First-principles data

Compound  Case  Theory  Remark  Result
reaction Ru(dmpd)2* → Ru(CH3C(CH)CHC(CH2)CH3)(dmpd)* + H* on Ru(0001) precovered with 5.0 H per nm²  1.59 nm² cell, dmpd: 2,4-dimethylpentadienyl  RPBE//rev-vdW-DF2  the search may have missed a lower arrangement of the layer; the reactant is unbound in this method, so this means little  energy barrier for the surface reaction from the adsorbed initial state 0.38 eV
the reaction N2H4* → NH2NH* + H* on Rh(100)  -  r2SCAN+rVV10//rev-vdW-DF2  the same calculation in rev-vdW-DF2 missed its lab check  energy barrier for the surface reaction from the adsorbed initial state 0.80 eV; transition-state energy relative to the gas-phase reactant -1.09 eV